Calculated properties

Compound  System  Functional  Remark  Result
amorphous indium gallium zinc oxide (In:Ga:Zn = 5:1:3 in atomic ratio) with interstitial fluorine  site of a threefold-coordinated fluoride anion at charge -1, F bound to Zn at 2.02 Å and In at 2.33 and 2.38 Å, EF at the bottom of the conduction band, with respect to ½F₂  DD-PBE0  a learned potential made the glass; not checked against measurements; one site in one model  defect formation energy E^f[X^q] for q = -1 -3.19 eV
HCO/RuSi(110) (CsCl-type, Ru/Si-terminated)  -  optB88-vdW//rev-vdW-DF2  the same calculation in rev-vdW-DF2 missed its lab check  formation energy (gas-phase references: CH₄, H₂O, H₂) 1.65 eV
oxygen adatom on oxygen-precovered rhodium (111) (10.2 × 10¹⁴ preadsorbed atoms/cm²)  surface cell area 1.57 nm²  RPBE//rev-vdW-DF2  the same calculation in rev-vdW-DF2 missed its lab check on clean surfaces  formation energy ΔEf with respect to gaseous H₂O and H₂ 1.67 eV
substitutional nitrogen impurity (N_O) in an amorphous oxide of In and Ga in the atomic ratio 1:2  replacing O that was bonded to Ga at 1.88, 1.94, 2.03 and 2.07 Å, Fermi energy at the conduction band edge, with respect to ½N₂ and ½O₂  HISS  a learned potential made the glass; not checked against measurements, and a related check on crystals missed; one site in one model  defect formation energy E^f[X^q] for q = +1 6.65 eV; defect formation energy E^f[X^q] for q = -1 3.75 eV
adsorbed cyclo-SiSiSi on the (0001) surface of ruthenium  -  r2SCAN+rVV10//rev-vdW-DF2  the same calculation in rev-vdW-DF2 missed its lab check; an adsorbate's atoms are at most weakly bonded to each other  formation energy ΔEf with respect to gaseous SiH₄ and H₂ -3.84 eV
amorphous indium gallium zinc oxide (In:Ga:Zn = 2:1:2 in atomic ratio) with interstitial oxygen  at a site where it rests at charge 0 as a peroxide ion, with O bonded to Ga at 2.12 Å, In at 2.23 Å, and O bonded to Ga at 1.94 Å, Zn at 1.97 Å, Fermi level at the conduction band minimum, against ½O2  DD-PBE0  a learned potential made the glass; not checked against measurements, and a related check on crystals missed; a single hole may be bound too weakly; one site in one model  defect formation energy E^f[X^q] for q = -1 0.44 eV
Mo((CH3)3CN)2 adsorbed on Mo(110)  -  r2SCAN+rVV10//rev-vdW-DF2  the same calculation in rev-vdW-DF2 missed its lab check; a ligand is bound by another atom than usual  formation energy relative to Mo(s), CH₄(g), NH₃(g) and H₂(g) 3.32 eV
substitutional nitrogen impurity (N_O) in an amorphous oxide of Ga and Zn in the atomic ratio 2:1  at an O site originally bonded to Ga at 1.94 Å, Zn at 1.97 Å, Zn at 1.98 Å, Ga at 2.13 Å, Fermi level at the conduction band minimum, against ½N2 and ½O2  HSE06 (relaxed in HSE06)  a learned potential made the glass; not checked against measurements, and a related check on crystals missed; one site in one model  defect formation energy E^f[X^q] for q = +1 6.59 eV; defect formation energy E^f[X^q] for q = 0 4.83 eV; defect formation energy E^f[X^q] for q = -1 2.74 eV
chlorine substituting for oxygen in amorphous InGaZnO₄  at an O site originally bonded to In at 2.06 Å, Zn at 2.16 Å, In at 2.21 Å, In at 2.24 Å, Fermi level at the conduction band minimum, against ½Cl2 and ½O2  DFT-HSE06  a learned potential made the glass; not checked against measurements; one site in one model; includes a lasting rearrangement of the glass  defect formation energy E^f[X^q] for q = +1 1.84 eV
peroxide O-O dimer (self-trapped holes, defect charge +2) in amorphous In-Zn-O (1:3 In:Zn)  on atoms within a few Å of an O site at the top of the valence band, originally bonded to Zn at 1.98 Å, Zn at 1.98 Å, In at 2.07 Å, Zn at 2.14 Å, Fermi level at the conduction band minimum, against the perfect film  DFT-r2SCAN  a learned potential made the glass; not checked against measurements, and a related check on crystals missed; one site in one model; the holes would rather be in the valence band  defect formation energy E^f[X^q] for q = +2 2.22 eV
AlHCl on the Al/Ni-terminated (110) surface of NiAl  -  rev-vdW-DF2  this method missed its lab check  formation energy using bulk aluminum and the gas-phase HCl molecule as references -2.08 eV
self-trapped holes (a peroxide at charge +2) in amorphous In2O3  on atoms within a few Å of an O site at the top of the valence band, originally bonded to In at 2.06 Å, In at 2.15 Å, In at 2.17 Å, Fermi level at the conduction band minimum, against the perfect film  HISS  a learned potential made the glass; not checked against measurements, and a related check on crystals missed; one site in one model  defect formation energy E^f[X^q] for q = +2 2.67 eV
CH3N(CH2)CH2 adsorbed on Al-terminated RuAl(100)  -  rev-vdW-DF2  this method missed its lab check  formation energy (gas-phase references: CH₄, NH₃, H₂) 2.10 eV
As on Ga's site near the interface of Al2O3 on As-terminated In0.5Ga0.5As(001)  8.4 Å into the In0.5Ga0.5As from interface 2, the lower As-terminated (001) face of In0.5Ga0.5As against Al2O3, at a site bonded to 4 As, Fermi level at the VBM of In0.5Ga0.5As, against grey As and α-Ga  DFT-r2SCAN  one site in one model; not checked against measurements  E^f (q = +2) 1.99 eV; E^f (q = +1) 1.92 eV; E^f (q = 0) 2.14 eV
adsorbed Si(CH₃)(OC(CH₃)(CHC(CH₃)(O))) on copper (111)  -  rev-vdW-DF2  this method missed its lab check  ΔEf [CH₄(g)/SiH₄(g)/H₂O(g)/H₂(g) reference] 4.49 eV
CH₃CH₂CH₂CH adsorbed on an aluminum-terminated γ-TiAl(110) slab  -  optB88-vdW//rev-vdW-DF2  the same calculation in rev-vdW-DF2 missed its lab check  formation energy ΔEf with respect to gaseous CH₄ and H₂ 2.41 eV